First-principles data

AlN (space group F-43m), phosphorus replacing nitrogen at the intrinsic stacking fault on the (111) plane, in the q = 0 charge state
functional: r2SCAN (VASP)
Bader charge of P at the site nearest the fault plane: -2.3 e
d_min(P–Al) at the site closest to the fault plane: 2.176 angstrom
off-center displacement of P at the site closest to the fault plane: 0.01 angstrom
phosphorus Bader net charge away from the fault (bulk-like site): -2.3 e
shortest nearest-neighbour distance d(P–Al) at a site remote from the fault: 2.177 angstrom
off-center displacement of P far from the fault: 0.01 angstrom